First-principles data

compound	symmetry	case	method	remark	result
amorphous Si3N4 surface with 4.3 NH2 nm⁻² and 4.3 NH nm⁻²	-	(1,3-cyclohexadiene)(p-cymene)ruthenium adsorbed on a full inhibitor layer of acetic acid (bound by AcOH + NH2* → C2H3O2* + NH3; 4.3 per nm²), less one molecule per cell,, 1.16 nm² of surface per supercell	HSE06-D3(BJ)//r2SCAN+rVV10	not checked against measurements; one patch of a glass that a learned potential made; the slab has a lower form	energy change on adsorption of the intact molecule (negative if bound) -1.04 eV
gaseous InH2(NEt2)⁻	-	doublet, anion of: (diethylamido)dihydridoindium	ωB97X-D3(BJ)	-	In–H distance (center to ligand) 1.786 Å; In-N internuclear distance 2.148 Å; H–In–H angle 113 degrees; smallest H–In–N bond angle 102 degrees; largest H–In–N bond angle 109 degrees
a-InGaO (In:Ga = 3:1)	-	In atom (with a share of the trapped electrons; neighbours O at 2.10, 2.12, 2.21, 2.30 and 2.40 Å; nearest metal In at 2.80 Å; 2.69 Å from the defect) at interstitial H (charge -1; as a hydroxyl; nearest metals In at 2.7 Å, In at 2.7 Å, In at 2.7 Å, In at 2.8 Å and In at 2.9 Å)	r²SCAN	not checked against measurements; a learned potential made the glass; it may ionize in a larger cell; metals trap two of the electrons, and in HSE06 such forms are almost never as stable as charge +1; without the cell's charged background, about 0.2 eV higher per unit of positive charge; with the core hole its sign may differ	In 1s binding energy shift in the initial-state approximation, relative to the In mean in the pristine film -0.12 eV; initial-state In 1s core-level binding energy shift relative to the same atom in the defect-free structure 0.20 eV
InGaZnO4	P2/m	Fe dopant on a Ga site (Fe_Ga), Ga and Zn ordered in rows, charge +1, spin 2, about Cs symmetry, nucleus: Fe with 5 O at 1.81 to 1.98 Å, part of the defect and with the most spin	DD-PBE0 on HSE06 geometries	transition-metal guests' couplings missed their lab check; the orbital term is left out, and may be large	isotropic ⁵⁷Fe hyperfine coupling constant A_iso -17.1 MHz; axial component T of the ⁵⁷Fe hyperfine tensor (A∥ = a_iso + 2T) -3.60 MHz
scandium-doped wurtzite GaN (16.7% of cation sites)	-	ε = +3% (biaxial), (0001) film, Ga40Sc8N48 SQS supercell, collective wurtzite-to-wurtzite inversion via the layered-hexagonal geometry	r²SCAN	the same calculation in r2SCAN+rVV10 missed its lab check; real films switch at far lower fields	homogeneous-switching coercive field from the path's steepest slope, forward 25.3 MV/cm; intrinsic coercive field from the maximum slope of the switching path, backward 25.4 MV/cm
reaction AlH(dmap)* → AlH* + dmap* on Al/Ni-terminated NiAl(110)	-	dmap: 1-dimethylamino-2-propoxide	harmonic transition-state theory on optB88-vdW//rev-vdW-DF2	the same calculation in rev-vdW-DF2 missed its lab check on barriers	log10 of the forward rate constant in s⁻¹ at 200 °C -3.6; log10 of the forward rate constant in s⁻¹ at 300 °C -0.6; log10 of the forward rate constant in s⁻¹ at 400 °C 1.5; log10 of the reverse rate constant in s⁻¹ at 300 °C, per site at unit coverages 6.8
Si at the Σ5 (001) twist grain boundary in fcc Cu	-	one solute atom per 0.64 nm²	r²SCAN	not checked against measurements	free surface segregation energy E_seg (bulk Cu substitutional reference, most stable site on either fracture surface, exothermic negative) -0.30 eV
Si(111) with a full monolayer of H, one bound to each top Si atom	-	O atom (bonded to Ru, and to Si of the surface; one of 2 alike) of intact adsorbed RuO4, at a coverage of 0.87/nm²	r2SCAN ΔSCF on r2SCAN+rVV10 geometries	not checked against measurements; at best metastable, as a reacted form is lower; a bond of the surface opens	initial-state part of BE(O 1s) − BE(1s of Ru-bonded O in RuO4 gas) -1.92 eV
gaseous C2H6	-	name: ethane	B2GP-PLYP-D3(BJ)//ωB97X-D3(BJ)	-	vertical IP 12.49 eV; first adiabatic ionization energy 11.34 eV
the reaction hfac* + HI* → Hhfac* + I* on Rh(111)	-	Hhfac: hexafluoroacetylacetone (enol), hfac: hexafluoroacetylacetonate	RPBE//rev-vdW-DF2	not checked against measurements	reaction energy for separately adsorbed reactants and products -1.82 eV
the reaction CH2CNC* → CH2C* + CN* on Al-terminated RuAl(100)	-	-	r2SCAN+rVV10//rev-vdW-DF2	not checked against measurements	reaction energy for separately adsorbed reactants and products -0.23 eV
oxygen vacancy with incorporated nitrogen near the interface between amorphous Al2O3 and the amorphous InGaZnO4 beneath it	-	at a depth of 5.1 Å in amorphous Al2O3 from interface 2	HSE06	one site in one model; a metastable level; includes a wider rearrangement of the stack; this method missed its lab check	(+3/+2) charge transition level above the VBM of amorphous InGaZnO4 1.77 eV
Mo_i in amorphous GeSe2	-	q = +2, ensemble mean over amorphous models, lowest-energy site in each	r²SCAN	this method missed its lab check; a learned potential made the glass; the guest binds to a flaw of the glass in some cells	distance between Mo and the closest atom 2.37 Å
gaseous Ru(NH2)2⁻	-	quartet, anion of: diamidoruthenium	B2GP-PLYP-D3(BJ)//ωB97X-D3(BJ)	a structure keeps a stray imaginary mode	E_el(doublet) − E_el(quartet) 0.23 eV
the aqueous cleavage of the Si-N bond of SiF2-NH in the ring SiF2NH(SiH2NH)2 (a cluster model of silicon nitride) by acid hydrolysis with H3O⁺	-	3 further explicit waters, etchant at 1 mol/L, a second alternative to the lowest path found, associative path	ωB97M-V/C-PCM//B3LYP-D4	this method missed its lab check; rough, as a constrained structure stands in for a saddle; ωB97M-V's Si-N barriers are far below those from measured etch rates	Δ‡G at 25 °C (greatest increase from the reactants or any preceding local minimum) 64.5 kJ/mol
wurtzite GaN	-	migration of the Fe_Ga–Va_Ga pair, path: the lowest for long-range travel within one plane, charge -3	r²SCAN	not checked against measurements	diffusion barrier 2.05 eV